compound  space group  system  method  remark  A$_{iso}$(⁶⁹Ga) [MHz]  Ga-69 dipolar hyperfine constant A$_{dip}$ (A∥ = A$_{iso}$ + 2A_dip) [MHz]
wurtzite GaN  P6$_3$mc  fluorine-cadmium pair (F$_{i}$–Cd$_{Ga}$), charge -1, spin 1/2, about C1 symmetry, nucleus: Ga with 4 N at 1.88 to 1.95 Å, 1.88 Å from the atom with the most spin  PBEsol on HSE06 geometries  the isotropic part lacks core polarization  -87.4  5.69
β-Ga2O3  C2/m  Re on Ga's site, charge +2, spin 1, on the Ga site with 6 O at a mean 2.00 Å, about C1 symmetry, nucleus: Ga with 4 O at 1.82 to 1.87 Å, 3.4 Å from the atom with the most spin  HSE  the isotropic part lacks core polarization  26.3  1.87
cubic GaAs  -  boron-arsenic pair (B$_{Ga}$–As$_{Ga}$), charge +1, spin 1/2, about Cs symmetry, nucleus: Ga with 4 As at 2.45 to 2.46 Å, 10.52 Å from the atom with the most spin  HSE  the isotropic part lacks core polarization  47.0  2.00
zinc-blende GaP  F-43m  P on Ga's site, charge +1, spin 1/2, about C3v symmetry, nucleus: Ga with 4 P at 2.36 to 2.37 Å, 9.86 Å from the atom with the most spin, mean of 3 alike  HSE  the isotropic part lacks core polarization  16.0  0.72